Computed values

Q: What does HSE06-D3(BJ)//r²SCAN+rVV10 with a CCSD(T) cluster correction give for the reaction OH* + AcOH → OAc* + H2O (surface group's replacement) on α-cristobalite SiO2(101) with 4.9 single silanols per nm² (1.63 nm² cell) (remark: not checked against measurements)?
A: The activation energy Ea measured from the adsorbed state is 1.25 eV, the transition state energy ETS referenced to the non-interacting reactants is 0.31 eV and the E(TS) − E(adsorbed products) is 0.84 eV.